{"formula": "cubic CaCrF6", "sg": "No. 225", "xc": "PBEsol", "magnetic moment [Bohr magnetons per atom]": 0.2}
{"formula": "tetragonal CoAu6Al", "sg": "No. 123", "xc": "TASK", "remark": "not the ground state", "magnetic moment [Bohr magnetons per atom]": 0.0}